At the PBE0 level, a 2D sheet of CdMgBr$_4$ shows a theoretical smallest direct gap of 5.554 eV. According to PBE+D3(BJ), MoWSe$_4$ (space group Pmma, orthorhombic) has a longest distance from Mo to its first shell of neighbours of 2.532 Å. According to DFT (LDA), a 2D sheet of WPI (in-plane ε$_{xx}$ = ε$_{yy}$ = +1.5%) (remark: doubtful) has a work function of 3.34 eV. At the DFT-r2SCAN level, GeSiO$_4$ (space group F-43m, cubic) shows a mean electron effective mass of 0.48 m_e. At the r2SCAN+D3(BJ) level, NaAgO (space group F-43m) (remark: doubtful: it includes the strain energy of another functional's geometry) shows a formation energy of -0.61 eV/atom. At the DFT-r2SCAN level, Nb2SnO6 (space group P-3m1) (at 4 GPa) shows a theoretical band gap of 1.05 eV. When Nb2SnO6 (C2/c) at ambient pressure is measured, the optical gap is 2.3 eV (powder, diffuse reflectance). At the MACE-MPA-0 (machine-learned potential) level, GaNi$_2$Sb (space group Pmn2$_1$, orthorhombic) (-1.2% strain applied along the [001] axis) shows an energy relative to the unstrained cell of 0.225 meV/atom and a uniaxial stress, positive in tension of -0.367 GPa. According to DFT-PBEsol, Al2Ta (space group P6/mmm) has a density of 8.149 g/cm³, a mean distance to the nearest neighbour of 2.642 Å, a lattice constant a of 4.474 Å, a lattice constant c of 2.761 Å and a mean distance from the Ta site to its 14 nearest neighbours of 2.905 Å.